{"formula": "ordered Mg0.5Zn0.5Y", "sg": "P4/mmm, #123", "xc": "DFT (PBEsol)", "D(E) averaged from about 0.2 eV below to about 0.2 eV above EF [states/eV per atom]": 1.075, "mean carrier speed at the Fermi energy [10⁵ m/s]": 2.057, "Hill shear modulus [GPa]": 28.04, "Young's modulus (Voigt–Reuss–Hill average) [GPa]": 71.04, "elastic constant C11 [GPa]": 79.36, "elastic constant C12 [GPa]": 42.31}
{"formula": "NiO2Pd", "sg": "R-3m, #166", "case": "(0001) in-plane biaxial strain of +0.5%", "xc": "hybrid DFT (HSE06)", "D(E) averaged from about 0.2 eV below to about 0.2 eV above EF [states/eV per atom]": 0.457, "mean carrier speed at the Fermi energy [10⁵ m/s]": 3.830, "strain energy Es [meV/atom]": 0.552, "⟨σ∥⟩ (tension positive) [GPa]": 1.634}
{"formula": "BaCu2As2", "sg": "P4/nmm", "xc": "DFT (r2SCAN)", "D(E) averaged from about 0.2 eV below to about 0.2 eV above EF [states/eV per atom]": 0.387}
{"formula": "Nb2CuCS2", "sg": "P3m1", "case": "at 7.5 GPa", "xc": "DFT (PBEsol)", "D(E) averaged from about 0.2 eV below to about 0.2 eV above EF [states/eV per atom]": 0.277}